DFT results

According to ωB97M-V//ωB97X-D3(BJ), the reaction PO$_{2}$(g) → PO(g) + O(g) (remark: not checked against measurements) has a bond dissociation energy at 0 K of 5.11 eV.
According to LAK + Landauer transport, O at the Σ7 (21$\bar{3}$0)[0001] STGB in hcp Ru (interstitial, 3.28 solute atoms per nm²) (remark: the same calculation in r2SCAN missed its lab check on pure metals' clean boundaries) has a Δγ$_{GB}$ (specific resistance change from the clean GB) of 0.168 fΩ m², a resistance–area product (RA) of 0.747 fΩ m², a mean electron reflectance of 52.3 % and a Landauer conductance divided by cross-sectional area of 0.6997 ×10¹⁵ S/m².
According to r²SCAN ΔSCF, an N atom (bonded to 5 Ta at 2.18 to 2.29 Å; in the electrode's outer plane) in a stack of TaN(001)–amorphous Al$_{2}$O$_{3}$–TaN(001) junction (remark: atoms' shifts narrowly missed their lab check; one small model of the interface; the stack has a lower, rebuilt form) has a N 1s core-electron binding energy (CEBE) from the Fermi level, with one-line calibration to experiment of 397.59 eV and an E$_{B}$(N 1s) − mean E$_{B}$(N 1s, electrode interior) of -0.41 eV.
According to HSE06 on r²SCAN geometries, an O atom (neighbours Ga at 1.83 Å (which has 4 O), Ga at 1.90 Å (3 O), Ga at 1.94 Å (5 O); 2.32 Å from the defect) at an O vacancy holding two H (charge +1; as H2; the missing O was bonded to 4 Ga; nearest metals Ga at 1.9 Å, Ga at 2.2 Å, Ga at 2.3 Å, Ga at 2.3 Å and Ga at 3.3 Å) in amorphous oxide of In and Ga in the atomic ratio 1:2 (remark: not checked against measurements; a learned potential made the glass; this form is never the stable one in HSE06) has an A$_{iso}$(¹⁷O) of -35.3 MHz, a smallest-magnitude ¹⁷O A-tensor principal component of -24.3 MHz, a principal ¹⁷O hyperfine coupling constant of intermediate magnitude of -24.5 MHz and a largest-magnitude ¹⁷O A-tensor principal component of -57.3 MHz.
According to PBEsol ΔSCF on r²SCAN+rVV10 geometries, a C atom (in C5MoO5; bonded to O and Mo; one of 2 alike) of the adsorbed product of the step Mo(CO)6 → Mo(CO)5* + CO* on bare Mo(110) surface (coverage 0.89 per nm²) (remark: not checked against measurements; the product may have lower forms) has a C 1s core-level shift (work function of the adsorbate-free surface added) with respect to C bound to O and Mo in gaseous molybdenum hexacarbonyl of -2.86 eV.
According to DFT-r2SCAN, an O atom (bonded to 1 In and 2 Ga; 2.56 Å from the defect) at interstitial H (charge -1; as H on metal; nearest metals In at 1.8 Å, Ga at 1.9 Å, Ga at 2.5 Å, Ga at 2.8 Å and In at 3.8 Å) in InGaZnO$_{4}$ quenched into the amorphous state at 3 K ps⁻¹ (remark: not checked against measurements; a learned potential made the glass; usually not the lowest form at this charge; includes a lasting rearrangement of the glass; without the cell's charged background, about 0.2 eV higher per unit of positive charge; with the core hole its sign may differ) has an initial-state oxygen 1s core-electron binding energy minus its mean value in the film without defects of 0.25 eV and an O 1s binding energy shift in the initial-state approximation, relative to the same atom without the defect of -0.12 eV.
At the rev-vdW-DF2 level, PH* → H* + P* on Rh(111) (remark: not checked against measurements) shows a ΔE$_{rxn}$ (species adsorbed separately) of -0.59 eV.
At the LDA on r²SCAN+rVV10 geometries level, the 180° domain wall on (010) in polar orthorhombic (Pca21) Hf$_{0.75}$Zr$_{0.25}$O$_{2}$ (with the tetragonal pattern reversed and the polar layers in register, which is locally Pbca, cations ordered with one Zr in each 12-atom cell) (remark: not checked against measurements) shows a domain wall energy of -36 mJ/m² and a barrier for the whole wall to move one step with oxygen crossing the cation plane of 248.0 mJ/m².